Simulation summary

Zn2STe in P-4m2, +2.4% biaxial strain in the (001) plane
functional: DFT-PBEsol
strain along the (001) plane normal: -2.922 %

gamma titanium aluminide, +1.5% isotropic strain within the (001) plane
functional: DFT-PBEsol
strain along the (001) plane normal: -1.610 %